First-principles data

According to HSE06 on r²SCAN geometries, an O atom (bonded to 2 Ga and 1 Zn; 2.88 Å from the defect) at an O vacancy holding one H (charge +1; as H on metal; the missing O was bonded to 1 Ga and 2 Zn; nearest metals Zn at 2.1 Å, Ga at 2.2 Å, Zn at 2.5 Å, Zn at 3.3 Å and Ga at 3.8 Å) in low-density a-InGaZnO₄ model with ρ = 5.53 g·cm⁻³ (remark: such values missed their lab check; a learned potential made the glass; includes a lasting rearrangement of the glass) has a ¹⁷O quadrupole coupling constant (C_Q) of 5.49 MHz.